Relaxed structures from a DFT study of Pt on Ge's site at the 90° Shockley partial in Ge (Fd-3m)

They can include metastable forms and reference structures, such as a clean host or a free molecule. Learned potentials proposed many of the starting structures, and made any amorphous part.

The defect in the dipole's cell (Ge575Pt, charge -1, net moment 1 μB), relaxed in r2SCAN:
576
Lattice="19.6782 -19.7375 0.0104 21.9969 19.7375 -0.0297 0 0 16.0607" pbc="T T T"
Ge 20.496 -16.856 0.015
Ge 22.778 -16.016 0.013
Ge 15.717 -13.589 0.009
Ge 22.692 -13.556 0.009
Ge 18.036 -12.749 0.012
Ge 24.971 -12.686 0.006
Ge 11.004 -10.309 0.015
Ge 18.015 -10.279 0.008
Ge 24.952 -10.242 0.002
Ge 20.339 -9.453 0.006
Ge 20.379 -6.989 0.006
Ge 27.288 -6.973 -0.006
Ge 15.732 -6.164 0.001
Ge 22.706 -6.16 0.001
Ge 29.595 -6.16 0.017
Ge 8.612 -6.146 0.009
Ge 36.338 -3.823 -0.002
Ge 15.837 -3.693 0.001
Ge 22.822 -3.699 0
Ge 29.67 -3.704 0.026
Ge 3.828 -2.875 0.021
Ge 18.211 -2.882 0
Ge 18.527 -0.429 0.006
Ge 1.126 0.415 0.034
Ge 35.478 2.769 -0.01
Ge 7.668 2.92 -0.005
Ge 21.152 2.867 -0.001
Ge 14.354 3.02 0.015
Ge 30.6 3.576 0.01
Ge 23.499 3.699 -0.004
Ge 37.783 3.678 -0.007
Ge 16.657 3.764 0.001
Ge 30.637 6.085 0.012
Ge 16.718 6.201 0.004
Ge 23.608 6.161 -0.004
Ge 32.986 6.918 -0.012
Ge 19.025 7.002 -0.003
Ge 25.949 6.973 -0.003
Ge 19.047 9.449 0.001
Ge 25.98 9.443 -0.004
Ge 12.156 9.465 -0.016
Ge 14.455 10.262 0.019
Ge 21.35 10.28 -0.008
Ge 28.313 10.26 0.006
Ge 21.315 12.737 -0.008
Ge 28.289 12.74 -0.006
Ge 16.727 13.488 -0.007
Ge 23.619 13.565 -0.011
Ge 23.522 16.025 -0.012
Ge 18.9 16.83 -0.011
Ge 3.492 -0.411 0.084
Ge 7.948 0.451 0.072
Ge 14.43 12.697 0.05
Ge 31.966 -2.868 0.162
Ge 13.922 0.641 0.273
Ge 32.637 -0.497 0.728
Ge 11.602 0.65 1.304
Ge 34.864 -0.651 1.824
Ge 11.038 3.003 1.84
Ge 12.198 -6.087 1.942
Ge 12.235 -3.58 1.874
Ge 24.353 0.406 1.931
Ge 8.713 7.074 1.936
Ge 17.03 -16.862 2.016
Ge 19.325 -16.02 2.022
Ge 19.226 -13.562 2.016
Ge 26.121 -13.522 1.998
Ge 14.494 -12.808 2.016
Ge 21.529 -12.733 2.013
Ge 14.498 -10.308 2.009
Ge 21.502 -10.274 2.01
Ge 28.378 -10.24 1.981
Ge 16.837 -9.469 2.018
Ge 30.691 -9.483 2
Ge 9.836 -9.442 2.023
Ge 23.805 -9.436 2.011
Ge 30.692 -7.063 2.006
Ge 16.877 -6.988 2.02
Ge 23.841 -6.983 2.009
Ge 9.843 -6.93 2.011
Ge 19.223 -6.172 2.015
Ge 26.151 -6.16 2.001
Ge 5.033 -3.685 2.034
Ge 19.335 -3.704 2.018
Ge 26.253 -3.707 2.001
Ge 35.253 -3.044 2.034
Ge 21.687 -2.875 2.004
Ge 28.566 -2.9 2.033
Ge 7.356 -2.826 2.043
Ge 14.68 -2.819 1.986
Ge 21.978 -0.42 1.986
Ge 28.845 -0.439 1.953
Ge 17.492 0.421 2.035
Ge 39.36 0.411 1.985
Ge 4.259 2.889 2.015
Ge 17.716 2.879 2.012
Ge 24.652 2.861 1.995
Ge 34.15 3.503 1.993
Ge 27.041 3.646 1.99
Ge 20.038 3.701 2.007
Ge 6.503 3.772 1.98
Ge 13.267 3.899 1.996
Ge 34.151 6.031 1.991
Ge 27.123 6.128 1.995
Ge 20.144 6.158 2.004
Ge 13.294 6.306 2.008
Ge 29.484 6.924 2.035
Ge 15.605 7.036 2.011
Ge 22.463 6.993 2.002
Ge 29.502 9.429 2.014
Ge 15.609 9.464 2.021
Ge 22.498 9.455 2.003
Ge 17.906 10.27 2.011
Ge 24.819 10.281 2
Ge 17.87 12.71 2.013
Ge 24.794 12.748 2
Ge 20.153 13.553 2.003
Ge 27.114 13.583 2.001
Ge 20.055 16.003 1.996
Ge 22.331 16.847 1.994
Ge 22.011 19.309 2.002
Ge 32.977 -6.259 2.095
Ge 15.177 -0.386 2.082
Ge 4.666 0.437 2.09
Ge 31.685 2.752 2.092
Ge 32.968 -3.831 2.152
Ge 7.081 -0.354 2.197
Ge 31.141 0.335 2.447
Ge 11.74 -0.356 3.608
Ge 11.132 -2.766 3.91
Ge 27.681 0.378 3.929
Ge 35.822 0.354 3.872
Ge 9.882 3.857 3.861
Ge 9.869 6.281 3.92
Ge 20.503 -16.851 4.031
Ge 22.782 -16.009 4.032
Ge 15.723 -13.588 4.019
Ge 22.685 -13.558 4.022
Ge 18.042 -12.753 4.023
Ge 24.973 -12.725 4.016
Ge 11.004 -10.31 4.026
Ge 18.02 -10.285 4.02
Ge 24.939 -10.281 4.014
Ge 20.342 -9.46 4.018
Ge 27.232 -9.459 3.996
Ge 13.333 -9.434 4.008
Ge 20.38 -6.998 4.017
Ge 27.24 -7.031 4.007
Ge 13.352 -6.928 3.985
Ge 29.55 -6.295 4.01
Ge 22.701 -6.164 4.014
Ge 8.683 -6.056 4.03
Ge 15.715 -6.134 4.026
Ge 29.581 -3.889 4.021
Ge 15.793 -3.651 4.033
Ge 22.811 -3.707 4.01
Ge 8.67 -3.533 4.024
Ge 3.8 -2.884 4.032
Ge 18.189 -2.866 4.027
Ge 25.133 -2.881 4.003
Ge 3.47 -0.42 4.038
Ge 25.363 -0.424 3.98
Ge 38.211 -0.438 3.963
Ge 1.141 0.424 4.014
Ge 20.873 0.413 4.027
Ge 28.161 2.814 4.032
Ge 35.484 2.82 3.978
Ge 14.29 2.909 3.98
Ge 21.16 2.868 4.012
Ge 7.616 3.019 4.014
Ge 16.602 3.709 4.015
Ge 23.505 3.699 4
Ge 37.804 3.681 3.989
Ge 16.695 6.163 4.016
Ge 23.616 6.166 4.003
Ge 32.994 6.917 4.007
Ge 19.007 6.976 4.012
Ge 25.96 6.984 3.997
Ge 12.157 7.075 4.013
Ge 19.038 9.426 4.012
Ge 12.152 9.495 4.019
Ge 25.998 9.463 4.002
Ge 14.466 10.248 4.037
Ge 21.339 10.268 4.011
Ge 28.335 10.302 4.01
Ge 21.307 12.725 4.009
Ge 28.335 12.798 4.004
Ge 16.73 13.506 4.035
Ge 23.608 13.555 4.005
Ge 23.504 16.013 4.001
Ge 18.912 16.843 4.009
Ge 36.354 -3.795 4.06
Ge 18.502 -0.412 4.082
Ge 14.035 0.445 4.063
Ge 30.604 3.574 4.132
Ge 30.637 6.081 4.074
Ge 14.452 12.671 4.068
Ge 31.811 -2.992 4.179
Ge 8.046 0.63 4.301
Ge 31.226 -0.646 4.741
Ge 10.357 0.641 5.342
Ge 28.911 -0.639 5.762
Ge 10.917 2.984 5.87
Ge 17.011 -16.866 6.037
Ge 19.313 -16.029 6.039
Ge 19.218 -13.569 6.035
Ge 26.118 -13.508 6.038
Ge 14.548 -12.747 6.028
Ge 21.523 -12.743 6.033
Ge 14.525 -10.268 6.014
Ge 21.491 -10.285 6.03
Ge 28.384 -10.255 5.999
Ge 16.858 -9.45 6.026
Ge 23.794 -9.456 6.021
Ge 30.684 -9.457 6.035
Ge 9.836 -9.446 6.035
Ge 16.893 -6.98 6.022
Ge 23.819 -7.009 6.023
Ge 30.683 -7.035 6.042
Ge 9.844 -6.94 6.034
Ge 19.235 -6.168 6.024
Ge 26.124 -6.202 6.015
Ge 12.193 -6.093 6.01
Ge 26.187 -3.766 6.018
Ge 5.014 -3.705 6.029
Ge 19.347 -3.707 6.022
Ge 12.224 -3.589 5.985
Ge 28.489 -3.02 6.004
Ge 21.695 -2.875 6.019
Ge 35.179 -2.928 6.031
Ge 7.317 -2.821 6.021
Ge 34.914 -0.456 5.966
Ge 21.983 -0.422 6.027
Ge 24.312 0.424 6.002
Ge 39.367 0.41 5.966
Ge 4.262 2.901 6.03
Ge 17.701 2.872 6.026
Ge 24.628 2.877 6.016
Ge 13.228 3.744 5.997
Ge 20.032 3.692 6.018
Ge 26.999 3.689 6.011
Ge 34.312 3.658 6.024
Ge 6.513 3.794 6.043
Ge 34.225 6.135 6.012
Ge 13.263 6.19 6.005
Ge 20.141 6.153 6.018
Ge 27.104 6.159 6.014
Ge 8.727 7.05 5.955
Ge 15.572 6.987 6.025
Ge 22.463 6.982 6.013
Ge 29.456 6.973 6.041
Ge 15.594 9.427 6.04
Ge 22.497 9.445 6.015
Ge 29.492 9.459 6.023
Ge 17.899 10.237 6.023
Ge 24.818 10.269 6.012
Ge 17.877 12.676 6.024
Ge 24.788 12.736 6.01
Ge 20.153 13.552 6.017
Ge 27.105 13.567 6.011
Ge 20.067 16.01 6.016
Ge 22.345 16.852 6.014
Ge 22.047 19.319 5.997
Ge 32.984 -6.267 6.083
Ge 32.959 -3.847 6.135
Ge 14.637 -2.817 6.067
Ge 6.798 -0.382 6.131
Ge 4.493 0.433 6.072
Ge 17.325 0.426 6.095
Ge 31.985 2.799 6.123
Ge 14.897 -0.348 6.202
Ge 32.633 0.387 6.417
Ge 10.227 -0.389 7.621
Ge 27.911 0.354 7.838
Ge 10.853 -2.803 7.916
Ge 9.884 3.844 7.912
Ge 22.777 -16.017 8.047
Ge 15.727 -13.572 8.045
Ge 22.689 -13.559 8.041
Ge 18.046 -12.741 8.045
Ge 24.969 -12.691 8.038
Ge 11.006 -10.301 8.045
Ge 18.019 -10.273 8.041
Ge 24.947 -10.248 8.033
Ge 13.343 -9.459 8.025
Ge 20.341 -9.451 8.038
Ge 27.248 -9.429 8.007
Ge 13.379 -6.969 8.001
Ge 20.377 -6.988 8.038
Ge 27.274 -6.988 8.023
Ge 15.734 -6.162 8.033
Ge 22.702 -6.162 8.033
Ge 29.581 -6.186 8.045
Ge 8.613 -6.144 8.039
Ge 36.332 -3.801 8.012
Ge 8.53 -3.667 8.029
Ge 15.839 -3.691 8.033
Ge 22.811 -3.7 8.034
Ge 18.213 -2.881 8.032
Ge 25.142 -2.873 8.023
Ge 18.528 -0.428 8.04
Ge 25.502 -0.425 7.95
Ge 38.338 -0.438 7.999
Ge 20.865 0.413 8.022
Ge 36.031 0.371 7.956
Ge 28.197 2.821 7.976
Ge 35.512 2.813 8.041
Ge 7.668 2.92 8.026
Ge 21.148 2.867 8.029
Ge 14.354 3.019 8.046
Ge 30.611 3.602 8.043
Ge 23.492 3.7 8.025
Ge 37.816 3.698 8.031
Ge 16.657 3.764 8.032
Ge 30.639 6.1 8.027
Ge 16.718 6.2 8.035
Ge 23.605 6.162 8.025
Ge 9.861 6.267 7.965
Ge 32.994 6.93 8.019
Ge 12.16 7.041 8.008
Ge 19.026 6.998 8.029
Ge 25.945 6.978 8.025
Ge 19.049 9.444 8.032
Ge 25.979 9.447 8.024
Ge 12.157 9.463 8.016
Ge 14.46 10.251 8.049
Ge 21.35 10.28 8.024
Ge 28.31 10.269 8.033
Ge 21.316 12.737 8.024
Ge 28.287 12.745 8.023
Ge 16.726 13.501 8.016
Ge 23.62 13.565 8.022
Ge 23.525 16.026 8.023
Ge 18.9 16.832 8.017
Ge 20.495 -16.856 8.051
Ge 29.619 -3.741 8.05
Ge 3.829 -2.874 8.056
Ge 3.491 -0.411 8.122
Ge 1.124 0.415 8.078
Ge 7.948 0.451 8.103
Ge 14.44 12.681 8.079
Ge 31.934 -2.993 8.178
Ge 13.924 0.641 8.305
Ge 32.496 -0.645 8.673
Ge 11.603 0.65 9.335
Ge 34.779 -0.639 9.785
Ge 12.236 -3.579 9.906
Ge 11.038 3.003 9.871
Ge 26.121 -13.522 10.029
Ge 21.528 -12.733 10.047
Ge 14.498 -10.307 10.042
Ge 21.501 -10.275 10.043
Ge 28.377 -10.242 10.012
Ge 30.689 -9.486 10.032
Ge 23.805 -9.436 10.042
Ge 30.687 -7.065 10.04
Ge 23.84 -6.984 10.04
Ge 9.844 -6.93 10.042
Ge 19.223 -6.171 10.048
Ge 26.15 -6.161 10.031
Ge 12.198 -6.086 9.974
Ge 26.249 -3.708 10.032
Ge 35.229 -3.03 10.037
Ge 21.687 -2.875 10.042
Ge 14.681 -2.818 10.018
Ge 21.98 -0.42 10.026
Ge 28.783 -0.437 9.96
Ge 24.355 0.407 9.978
Ge 39.339 0.407 10.045
Ge 4.259 2.889 10.047
Ge 17.716 2.879 10.044
Ge 24.65 2.863 10.018
Ge 34.152 3.513 10.037
Ge 20.038 3.7 10.04
Ge 27.037 3.652 10.009
Ge 6.504 3.772 10.011
Ge 13.268 3.899 10.027
Ge 34.149 6.038 10.025
Ge 27.121 6.133 10.018
Ge 20.145 6.157 10.037
Ge 13.295 6.305 10.04
Ge 15.606 7.035 10.044
Ge 22.464 6.992 10.034
Ge 8.713 7.072 9.968
Ge 29.5 9.434 10.036
Ge 22.499 9.454 10.034
Ge 17.906 10.271 10.037
Ge 24.82 10.281 10.031
Ge 17.869 12.712 10.036
Ge 24.795 12.747 10.032
Ge 20.152 13.554 10.033
Ge 27.115 13.583 10.033
Ge 20.051 16.006 10.028
Ge 22.329 16.847 10.028
Ge 21.999 19.309 10.046
Ge 17.028 -16.865 10.063
Ge 19.324 -16.021 10.06
Ge 19.224 -13.563 10.052
Ge 14.493 -12.806 10.051
Ge 16.837 -9.469 10.051
Ge 9.836 -9.442 10.055
Ge 16.877 -6.987 10.053
Ge 32.98 -6.29 10.123
Ge 5.034 -3.686 10.067
Ge 19.336 -3.703 10.052
Ge 28.562 -2.899 10.065
Ge 7.357 -2.826 10.075
Ge 15.179 -0.386 10.115
Ge 4.67 0.437 10.124
Ge 17.494 0.421 10.069
Ge 31.675 2.79 10.119
Ge 29.48 6.934 10.052
Ge 15.609 9.463 10.056
Ge 32.969 -3.872 10.183
Ge 7.084 -0.354 10.229
Ge 31.069 0.38 10.322
Ge 11.74 -0.356 11.639
Ge 11.131 -2.766 11.941
Ge 35.671 0.298 11.946
Ge 9.883 3.857 11.893
Ge 24.977 -12.719 12.047
Ge 24.946 -10.272 12.045
Ge 13.329 -9.439 12.041
Ge 27.24 -9.445 12.027
Ge 20.381 -7 12.049
Ge 27.256 -7.011 12.037
Ge 13.351 -6.931 12.017
Ge 29.566 -6.261 12.043
Ge 22.704 -6.163 12.048
Ge 22.819 -3.705 12.045
Ge 25.146 -2.877 12.041
Ge 25.394 -0.422 12.021
Ge 38.128 -0.446 11.999
Ge 1.145 0.424 12.047
Ge 27.721 0.387 11.987
Ge 28.156 2.832 12.046
Ge 35.442 2.781 12.033
Ge 14.29 2.909 12.011
Ge 21.164 2.868 12.043
Ge 7.617 3.019 12.045
Ge 16.603 3.71 12.047
Ge 23.511 3.697 12.031
Ge 37.771 3.655 12.027
Ge 16.696 6.164 12.049
Ge 23.62 6.165 12.034
Ge 9.869 6.281 11.951
Ge 32.985 6.909 12.043
Ge 19.007 6.979 12.042
Ge 25.964 6.981 12.029
Ge 12.156 7.075 12.044
Ge 19.037 9.429 12.041
Ge 25.999 9.46 12.032
Ge 21.339 10.268 12.041
Ge 28.338 10.296 12.04
Ge 21.306 12.725 12.04
Ge 28.337 12.793 12.035
Ge 23.608 13.553 12.036
Ge 23.502 16.011 12.032
Ge 18.899 16.845 12.036
Ge 20.505 -16.851 12.065
Ge 22.785 -16.007 12.064
Ge 15.707 -13.608 12.056
Ge 22.688 -13.554 12.054
Ge 18.03 -12.764 12.056
Ge 11.002 -10.315 12.058
Ge 18.015 -10.294 12.053
Ge 20.339 -9.464 12.05
Ge 8.683 -6.058 12.061
Ge 15.713 -6.136 12.058
Ge 29.623 -3.841 12.055
Ge 36.342 -3.795 12.068
Ge 15.792 -3.652 12.065
Ge 8.671 -3.535 12.055
Ge 3.799 -2.886 12.063
Ge 18.188 -2.866 12.06
Ge 3.472 -0.422 12.069
Ge 18.504 -0.412 12.117
Ge 14.035 0.446 12.093
Ge 20.878 0.413 12.065
Ge 30.626 6.089 12.087
Ge 12.151 9.495 12.051
Ge 14.463 10.25 12.072
Ge 14.445 12.673 12.11
Ge 16.723 13.506 12.052
Ge 31.862 -2.937 12.183
Ge 30.578 3.594 12.172
Ge 8.049 0.63 12.332
Ge 31.44 -0.497 12.596
Ge 10.359 0.641 13.373
Ge 29.075 -0.583 13.778
Ge 10.919 2.984 13.901
Ge 14.511 -10.293 14.045
Ge 28.384 -10.251 14.03
Ge 26.145 -6.177 14.047
Ge 12.192 -6.096 14.04
Ge 26.236 -3.734 14.049
Ge 12.222 -3.591 14.015
Ge 28.548 -2.96 14.041
Ge 24.337 0.419 14.043
Ge 39.343 0.399 13.982
Ge 24.635 2.874 14.048
Ge 13.229 3.745 14.027
Ge 20.036 3.694 14.048
Ge 27.004 3.684 14.045
Ge 34.188 6.071 14.046
Ge 13.264 6.191 14.036
Ge 20.142 6.155 14.049
Ge 27.107 6.154 14.047
Ge 22.466 6.982 14.044
Ge 8.728 7.053 13.986
Ge 22.498 9.444 14.046
Ge 24.82 10.266 14.043
Ge 17.871 12.682 14.048
Ge 24.788 12.733 14.04
Ge 20.149 13.551 14.045
Ge 27.106 13.562 14.041
Ge 20.057 16.008 14.043
Ge 22.337 16.85 14.041
Ge 22.033 19.317 14.017
Ge 17 -16.876 14.067
Ge 19.304 -16.034 14.068
Ge 19.216 -13.572 14.065
Ge 26.119 -13.506 14.069
Ge 14.514 -12.782 14.059
Ge 21.522 -12.741 14.063
Ge 21.495 -10.282 14.06
Ge 9.835 -9.451 14.067
Ge 16.846 -9.464 14.056
Ge 30.681 -9.452 14.064
Ge 23.801 -9.447 14.052
Ge 16.887 -6.99 14.053
Ge 23.835 -6.995 14.054
Ge 30.68 -7.029 14.074
Ge 9.843 -6.943 14.064
Ge 19.231 -6.174 14.054
Ge 32.969 -6.242 14.117
Ge 5.015 -3.708 14.059
Ge 19.348 -3.71 14.053
Ge 35.199 -2.976 14.069
Ge 21.698 -2.876 14.051
Ge 7.317 -2.822 14.05
Ge 14.635 -2.817 14.097
Ge 34.732 -0.554 14.056
Ge 21.998 -0.423 14.062
Ge 4.498 0.433 14.1
Ge 17.322 0.427 14.125
Ge 31.856 2.637 14.124
Ge 4.265 2.901 14.059
Ge 17.703 2.872 14.057
Ge 34.203 3.563 14.059
Ge 6.515 3.796 14.073
Ge 15.571 6.991 14.057
Ge 29.462 6.961 14.076
Ge 15.592 9.431 14.074
Ge 29.493 9.449 14.056
Ge 17.896 10.241 14.05
Ge 32.95 -3.814 14.178
Ge 6.802 -0.383 14.16
Ge 14.895 -0.348 14.233
Pt 32.523 0.339 14.523
Ge 10.227 -0.389 15.651
Ge 10.852 -2.803 15.946
Ge 27.986 0.352 15.868
Ge 9.885 3.845 15.941
Ge 27.254 -9.417 16.038
Ge 13.377 -6.973 16.03
Ge 25.157 -2.868 16.049
Ge 25.551 -0.425 15.985
Ge 38.321 -0.444 16.014
Ge 35.995 0.33 15.962
Ge 20.863 0.414 16.047
Ge 28.197 2.822 16.021
Ge 9.861 6.268 15.995
Ge 12.16 7.043 16.037
Ge 13.339 -9.464 16.054
Ge 8.529 -3.668 16.059
